Simulation summary

In-Ga-O in the amorphous phase (In:Ga at. ratio 1:2), O atom (bonded to 1 In and 2 Ga; 3.34 Å from the defect) at interstitial H (charge -1; as H on metal; nearest metals Ga at 1.5 Å, Ga at 2.5 Å, Ga at 3.0 Å, Ga at 3.1 Å and Ga at 3.3 Å) by LAK on r2SCAN geometries (remark: such values missed their lab check; a learned potential made the glass; usually not the lowest form at this charge) → NQCC C_Q for ¹⁷O 5.10 MHz
monoclinic O2Zr (P21/c, No. 14), V_O–Ge_Zr pair, charge +1, spin 1/2, on the O site with 3 Zr at a mean 2.09 Å, about C1 symmetry, nucleus: O with 3 Zr at 2.10 to 2.20 Å, 2.45 Å from the atom with the most spin by HSE06 (remark: this charge is never the stable one; the sign means little, as η is near 1) → ¹⁷O quadrupole coupling constant 0.27 MHz, η_EFG 0.95
gas-phase proton-transfer reaction ReF6 + HCOOH → Re(HCOO)F5 + HF by ωB97M-V//ωB97X-D3(BJ) (remark: this method missed its lab check on activation energies; strong spin-orbit coupling is left out) → doublet TS enthalpy relative to isolated reactants (T = 298 K) 38.6 kJ/mol
GaP, Re_Ga center, net spin moment: 1 μB for charge +1, 0 μB for charge 0 by HSE06 (remark: from an extrapolated curve; such barriers missed their lab check, and real ones can be far lower) → classical hole-capture energy barrier from the crossing of the configuration-coordinate curves, initial charge 0 0.25 eV
B diffusion along the Σ19 (116)[1-10] symmetric tilt grain boundary in bcc Mo by RPBE (remark: the same calculation in r2SCAN missed its lab check) → activation energy Q for diffusion parallel to [1-10], incl. any defect formation 1.29 eV
beta-Ga2O3 (010) (clean surface), N atom (in C2H6N; bonded to 2 C, and to 2 Ga of the surface) of the adsorbed product of the step Hf(NMe2)4 → Hf(NMe2)3* + NMe2*, adsorption density 0.73 nm⁻² by PBEsol ΔSCF on r2SCAN+rVV10 geometries (remark: its lab check passed, but had no case like this; the surface is metastable, as it has a lower form; the product may have lower forms) → N 1s binding energy (referenced to the vacuum level of the adsorbate-free surface, calibrated to one measured line) 405.04 eV
bixbyite In2O3, Ru_In center, charge +1, spin 1, on the In site with 6 O at a mean 2.18 Å, about Ci symmetry by PBEsol on HSE06 geometries → total indium spin population 0.06 electrons, total oxygen spin population 0.50 electrons, total ruthenium spin population 1.44 electrons
4H-SiC(000-1), with one H on each top C atom, after adsorbing 6.1 O per nm², reaction H2O(g) → O(surface) + H2(g), 0.98 nm² cell by RPBE//r2SCAN+rVV10 (remark: r2SCAN+rVV10 missed its lab check on metals; a rebuilt layer, which a real surface needn't reach; on the hexagonally stacked one of this polytype's two terraces; this coverage is unstable against its neighbours, or a lower structure was missed) → mean ΔE_rxn from zero up to this coverage 0.35 eV
hydrogen interstitial defect in amorphous In-Sn-Zn oxide of metal composition In:Sn:Zn = 4:1:1, charge state +1, H forms a hydroxyl on an O with three In neighbours (2.23, 2.25, 2.29 Å), nearest other O 2.05 Å from H by r2SCAN (remark: a learned potential made the glass; this method's wavenumbers just missed their lab check) → harmonic O-H stretching frequency 3598 cm-1, R_O-H 0.972 Å, Bader charge of H 0.59 e
gas-phase dissociation CrO2(NMe2)2⁺ → CrO(NMe2)2⁺ + O by ωB97M-V//ωB97X-D3(BJ) (remark: not checked against measurements; the double hybrid and the other functionals disagree; spin-contaminated) → energy of dissociation at 0 K 4.16 eV
h-BN (P63/mmc, No. 194), N_B–B_N pair, at the measured lattice, charge +1, spin 1/2, about Cs symmetry, nucleus: B with 3 N at 1.37 to 1.45 Å, 1.45 Å from the atom with the most spin by r2SCAN on HSE06 geometries → nuclear quadrupole coupling constant of ¹¹B 3.75 MHz, net unpaired spin inside the atomic Voronoi polyhedron 0.012 electrons
GaInO4Zn (P2/m, No. 10), H_i–V_In pair, cation-ordered model, 6-fold O-coordinated In site, mean neighbour distance 2.19 Å, spin moment 1 μB at charge -1 and 0 μB at charge -2 by r2SCAN + one-dimensional multiphonon theory with HSE06 coupling (remark: such values missed their lab check badly, and real capture can be far faster) → σn (direct multiphonon, 300 K, q = -1) 2.2e-19 cm²
Al3Sc (Pm-3m), free-standing 0.71 nm thick (111) film, 3 atomic layers, with 3.5 O atoms/nm² adsorbed in an ordered layer on the top face, 300 K, current along [1-21] by r2SCAN (remark: not checked against measurements) → CRTA conductivity divided by the bulk value at identical τ 0.335
rhombohedral perovskite AlLaO3, H_i–V_Al pair, charge -2, atom: O with 1 Al at 1.81 Å and 4 La at 2.39 to 2.77 Å, 2.0 Å from the defect by r2SCAN → ground-state Bader charge of O -1.46 e, Δq_Bader(O) relative to the pristine bulk 0.09 e
As2GaIn, As PKA, CuAu-ordered zinc blende, struck atom bonded to 2 Ga and 2 In, 144-atom supercell at 0 K, kick along [-1 0.25 0.08], 41° off the nearest bond, aimed 1.6 Å wide of the Ga atom 1.9 Å ahead, single trajectory following a 17.2 eV recoil by r2SCAN molecular dynamics → PKA displacement magnitude Δr(t = 60.73 fs) 3.05 Å, PKA displacement magnitude Δr(t = 88.75 fs) 3.71 Å, PKA displacement magnitude Δr(t = 135.74 fs) 4.10 Å, PKA displacement magnitude Δr(t = 203.97 fs) 4.59 Å, PKA displacement magnitude Δr(t = 305.68 fs) 4.36 Å, PKA displacement magnitude Δr(t = 452.74 fs) 3.96 Å
hydroxylated α-cristobalite SiO2(101) (single silanols, 4.9 OH/nm²), reaction O-B(NMe2)2* + H2O → O-B(NMe2)(OH)* + HNMe2 (co-reactant's ligand exchange; following O-H* + B(NMe2)3 → O-B(NMe2)2* + HNMe2; the grafted B is bonded to one O of the surface), 1.63 nm² supercell by HSE06-D3(BJ)//r2SCAN+rVV10 with a ωB97M-V cluster correction (remark: not checked against measurements) → E_ads before reaction (negative = bound) -0.72 eV, overall reaction energy ΔE (isolated reactants → isolated products) -0.25 eV, ΔE (separated reactants → adsorbed products, before desorption) -0.91 eV, desorption energy E_des of the gaseous product 0.66 eV
GaN, N_i–Si_Ga pair, charge +1, Cs symmetry, local vibrational mode: the 6th highest of 11, mostly of atoms other than the defect's N and Si by r2SCAN (remark: may lie within the host's longitudinal optical band) → harmonic vibrational frequency 765 cm-1, harmonic vibrational frequency with silicon-30 substituted for the defect's silicon-28 atom 763 cm-1
H2SO5 oxidation of the Si–H bond in Si(OSiH3)2(SiH3)-H in water (cluster model of native oxide on Si), stepwise oxidation by 1 molar preassociated etchant with 3 added explicit waters by ωB97M-V/SMD//B3LYP-D4 (remark: this method missed its lab check; a structure keeps a stray imaginary mode) → Eel(adduct intermediate) − Eel(separated reactants) 8.5 kJ/mol
substitutional F on the O site in amorphous Ga-Zn-O (Ga:Zn = 2:1), in place of an O atom that had three Ga nearest neighbors at 1.87, 1.90 and 1.94 Å by DD-PBE0 (remark: a learned potential made the glass; not checked against measurements; one site in one model) → Fermi level, counted upwards from the conduction band minimum, at which the ion takes two electrons and parts into a neutral O vacancy and a distant ion (charge +1) -0.51 eV
reaction SiH2I2* → SiH2I* + I* on Si-terminated IrSi(011) (axes b < a < c) precovered with 7.6 Si per nm², surface cell area 1.57 nm² by harmonic transition-state theory on r2SCAN+rVV10//rev-vdW-DF2 (remark: the same calculation in rev-vdW-DF2 missed its lab check on clean surfaces' barriers; the surface itself rearranges; DFT didn't follow the whole path) → log₁₀(k_−1/s⁻¹), reverse step, per site with θ = 1 for each reacting adsorbate, T = 300 °C 0.2
monoclinic HfO2 (P21/c, No. 14), Ta_Hf–Al_Hf pair, charge -1, spin 1/2, about C1 symmetry, nucleus: O with 1 Ta at 2.03 Å and 2 Hf at 2.08 to 2.09 Å, 2.03 Å from the atom with the most spin by r2SCAN on HSE06 geometries → ¹⁷O quadrupole coupling constant 2.49 MHz, net unpaired spin inside the atomic Voronoi polyhedron 0.046 electrons
Si(100)-(2×1), with one NH2 and one H on each dimer, and every NH2 on the same side of the row, etch step (*Si)2(*SiH)Si(NH2) + HBr(g) → (*Si)2(*SiH)SiBr + NH3(g) (HBr replacing NH2), 1.18 nm² cell by HSE06-D3(BJ)//r2SCAN+rVV10 with a CCSD(T) cluster correction (remark: not checked against measurements) → overall reaction energy (isolated reactants to isolated products) -0.81 eV, energy of the adsorbed products relative to the separated reactants -1.03 eV, desorption energy of the gas-phase product 0.22 eV
gas-phase dissociative ionization e⁻ + YCl2(NMe2) → YCl(NMe2) + Cl⁺ + 2 e⁻ by ωB97M-V//ωB97X-D3(BJ) (remark: not checked against measurements) → Eth (thermochemical, 0 K) 18.46 eV
HF-assisted H2O2 oxidation of the Si-Si bond of the Si model cluster SiH2F-SiH3 in aqueous solution, 3 extra explicit H2O, preassociated etchant at 1 mol/L, concerted oxidation by DLPNO-CCSD(T)/CBS//B3LYP-D4 plus ωB97M-V/SMD solvation (remark: this method missed its lab check; the change with temperature is unreliable) → log10 of the pseudo-first-order Eyring rate constant per bond in s⁻¹ at 80 °C and 1 mol/L preassociated etchant -0.7